With r2SCAN, we obtain for an O atom (bonded to 1 In, 1 Ga and 2 Zn; 3.10 Å from the defect) at an O vacancy (charge 0; the missing O was bonded to 2 In and 2 Zn; nearest metals In at 1.4 Å, Zn at 2.0 Å, Zn at 2.0 Å, Zn at 3.3 Å and Ga at 3.3 Å) in amorphous InGaZnO4 (cooled at 270 K/ps) (remark: such values missed their lab check; a learned potential made the glass; the structure isn't a minimum in HSE06; includes a lasting rearrangement of the glass) a C_Q(¹⁷O) of -2.07 MHz and a quadrupolar asymmetry parameter ηQ of 0.36.